Calculated properties

reaction 1/2 [RuCl4]2(g) → Ru(s) + 2 Cl2(g) | rev-vdW-DF2 (remark: this method missed its lab check, putting depositions too far uphill) | reaction energy (electronic) 2.06 eV | ΔG_rxn (200 °C, each gas at 1 bar) 1.12 eV | ΔG_rxn (300 °C, each gas at 1 bar) 0.94 eV | ΔG_rxn (400 °C, each gas at 1 bar) 0.76 eV
a-HfO2 with a surface OH coverage of 6.7 per nm², reaction MoF6 → MoF5* + F* (with one of the surface's O pulled off it and onto the Mo in the product's settled form), lateral cell area: 1.19 nm² | optB88-vdW//r²SCAN+rVV10 (remark: r2SCAN+rVV10 missed its lab check on barriers; a higher saddle may lie on the way; one patch of a glass that a learned potential made; other bonds change too) | saddle-point energy relative to the isolated reactants -1.76 eV
amorphous InGaZnO4 with 6.9 OH per nm², C atom (in C2H6Si; bonded to 3 H and Si; C-Si 1.88 Å) of the adsorbed product of the step O-H* + O-SiMe2(NMe2)* → (O)2SiMe2* + HNMe2 (earlier: SiMe2(NMe2)2 binds at O-H and loses NMe2 as HNMe2), coverage 0.86 per nm² | HSE06 ΔSCF on r²SCAN+rVV10 geometries (remark: not checked against measurements; one small patch, and a learned potential made the glass; the surface is metastable, as it has a lower form; the product may have lower forms) | change in C 1s binding energy from that of C bonded to one Si and 3 H in bis(dimethylamino)dimethylsilane vapour -0.77 eV
sapphire (Al2O3), oxygen vacancies, charge q = 0, n_def = 1×10²⁰ cm⁻³ | r²SCAN + T-matrix and Boltzmann transport (remark: this method missed its lab check; a lower structure may have been missed; this charge state may not be the stable one) | lattice thermal conductivity perpendicular to the c axis at 300 K 34.9 W m-1 K-1 | κph(300 K) along c 36.4 W m-1 K-1
gas-phase reaction BMe2Ph → BMe2 + Ph | ωB97M-V//PBE0-D3(BJ) (remark: not checked against measurements) | bond dissociation enthalpy at 298 K 492.8 kJ/mol | Gibbs free energy change of the reaction at 298 K and 1 bar 437 kJ/mol | Gibbs free energy change of the reaction at 500 K and 1 bar 398 kJ/mol | Gibbs free energy change of the reaction at 700 K and 1 bar 358 kJ/mol
product complex of the gas-phase protolysis Ru(EtCp)(dmpd) + CH3OH → Ru(CH3O)(dmpd) + EtCpH, singlet; EtCpH: 1-ethylcyclopentadiene, dmpd: 2,4-dimethylpentadienyl | ωB97X-D3(BJ) | H-C bond distance (bond that forms during the reaction) 1.10 Å | Mayer bond order of the H–C bond formed in the reaction 0.92
amorphous SiO2 with 4.1 OH per nm², etch step (*O)2SiF2 + MeOH(g) → (*O)SiF2(OCH3) + *OH (MeOH breaking the Si-O back bond; once the site has reacted with 1 HF), at the Si that starts bonded to F at 1.57, F at 1.58, O at 1.59 and O at 1.61 Å, whose 1.61 Å bond breaks, 1.45 nm² cell | HSE06-D3(BJ)//r²SCAN+rVV10 (remark: r2SCAN+rVV10 missed its lab check on barriers; a higher saddle may lie on the way; one patch of a glass that a learned potential made; one site of one small amorphous model; the surface is metastable, as it has a lower form) | intrinsic activation barrier (referenced to the adsorbed reactants) 1.60 eV | ΔETS vs. isolated reactants 0.77 eV | reverse activation energy 1.10 eV
pristine Mo(110), reaction ZnEt2 → ZnEt* + Et* (ZnEt2 = diethylzinc) at a full inhibitor layer of (dimethylamino)trimethylsilane (bound by SiMe3(NMe2) → SiC5H14N* + ½ H2; 2.0 per nm²), 10 Pa gas pressure, 1.54 nm² cell | transition-state theory on r²SCAN+rVV10 (remark: not checked against measurements; a lower path may exist; from a constrained structure, not a true saddle; the inhibitors move aside, over an unknown barrier; the top may be a constrained point on the way into the layer; with estimated vibrations) | lg(A/s⁻¹) for the forward reaction of the adsorbed reactant, T = 250 °C 12.1 | log k (base 10, k in s⁻¹) for the surface reaction from the adsorbed state at 250 °C 2.2